Calculated properties

Q: What does DFT-r2SCAN give for CoSi (C2/m, No. 12) (fixed PtSi cell)?
A: The density of states N(E) averaged over approximately E_F ± 0.2 eV is 0.738 states/eV per atom and the average Fermi velocity is 3.693 10⁵ m/s.

Task: estimate the DFT-HSE06 result for β1-Cu3Al (Fm-3m, No. 225) (ε_[111] = -1.5%, uniaxial).
Answer: density of states N(E) averaged over approximately E_F ± 0.2 eV 0.219 states/eV per atom, average Fermi velocity 14.38 10⁵ m/s, ΔE vs. the undeformed cell 1.509 meV/atom and uniaxial stress (+ tensile, − compressive) -3.204 GPa

Q: What does DFT-r2SCAN give for TiMo3 (Fm-3m)?
A: The density of states N(E) averaged over approximately E_F ± 0.2 eV is 0.782 states/eV per atom, the average Fermi velocity is 5.700 10⁵ m/s, the unscreened plasma energy averaged over polarisation directions is 7.425 eV, the orientation-averaged ρλ product is 6.456 10⁻¹⁶ Ω m² and the relative total energy (Immm phase taken as zero) is 31.52 meV/atom.

Q: What does DFT-r2SCAN give for YScC (P2/m, No. 10) (ε_[010] = +2.4%, uniaxial)?
A: The density of states N(E) averaged over approximately E_F ± 0.2 eV is 0.774 states/eV per atom, the ΔE vs. the undeformed cell is 5.301 meV/atom and the uniaxial stress (+ tensile, − compressive) is 3.434 GPa.